First-principles data

Compound  Symmetry  Theory  Result
Mg2AgInS4  I-42m  MACE-MPA-0 (machine-learned potential)  modulus of rigidity (Hill average) 15.56 GPa; VRH Young's modulus 42.48 GPa; elastic constant C<sub>11</sub> 60.91 GPa; elastic constant C<sub>12</sub> 48.72 GPa; elastic constant C<sub>13</sub> 47.08 GPa; elastic constant C<sub>33</sub> 65.57 GPa
LiAg4Cl5  I4/m  SevenNet-l3i5 (machine-learned potential)  modulus of rigidity (Hill average) 7.46 GPa; VRH Young's modulus 21.00 GPa; elastic constant C<sub>11</sub> 43.20 GPa; elastic constant C<sub>12</sub> 30.20 GPa; elastic constant C<sub>13</sub> 36.92 GPa; elastic constant C<sub>33</sub> 56.83 GPa
CdNa<sub>2</sub>OTe  No. 123  SevenNet-0 (machine-learned potential)  modulus of rigidity (Hill average) 21.13 GPa; VRH Young's modulus 55.42 GPa; elastic constant C<sub>11</sub> 83.47 GPa; elastic constant C<sub>12</sub> 26.28 GPa; elastic constant C<sub>13</sub> 36.50 GPa; elastic constant C<sub>33</sub> 75.84 GPa
AuNi<sub>7</sub>  No. 225  MACE-MPA-0 (machine-learned potential)  modulus of rigidity (Hill average) 84.37 GPa; VRH Young's modulus 220.7 GPa; elastic constant C<sub>11</sub> 257.2 GPa; elastic constant C<sub>12</sub> 158.2 GPa; elastic constant C<sub>44</sub> 120.6 GPa; Poisson's ratio (Voigt–Reuss–Hill average) 0.308
VRbOBr<sub>4</sub>  No. 5  SOGGA  modulus of rigidity (Hill average) 4.11 GPa; VRH Young's modulus 10.46 GPa; Poisson's ratio (Voigt–Reuss–Hill average) 0.272; longitudinal wave velocity of the polycrystalline aggregate 1.805 km/s; transverse elastic wave velocity in the polycrystal 1.010 km/s; elastic Debye temperature θ<sub>D</sub> 110.5 K
Hg<sub>2</sub>CuBS<sub>4</sub>  No. 82  DFT (r2SCAN)  modulus of rigidity (Hill average) 29.82 GPa; VRH Young's modulus 79.66 GPa; elastic constant C<sub>11</sub> 113.4 GPa; elastic constant C<sub>12</sub> 68.96 GPa; elastic constant C<sub>13</sub> 67.46 GPa
In2LuAlSe2S4  P1  MACE-MPA-0+D3(BJ) (machine-learned potential)  modulus of rigidity (Hill average) 27.87 GPa; VRH Young's modulus 74.33 GPa; maximum zone-centre phonon frequency ω<sub>max</sub> of the modelled cell 332.9 cm^-1; ΔE<sub>mix</sub> vs. R3 In<sub>2</sub>LuAlS<sub>6</sub> and R3 In<sub>2</sub>LuAlSe<sub>6</sub> 6.697 meV/atom; Poisson's ratio (Voigt–Reuss–Hill average) 0.333; longitudinal wave velocity of the polycrystalline aggregate 4.522 km/s
AlCu<sub>2</sub>Ni  No. 216  EAM (force field)  modulus of rigidity (Hill average) 28.16 GPa; VRH Young's modulus 77.83 GPa; elastic constant C<sub>11</sub> 115.9 GPa; elastic constant C<sub>12</sub> 106.7 GPa; elastic constant C<sub>44</sub> 73.25 GPa; Poisson's ratio (Voigt–Reuss–Hill average) 0.382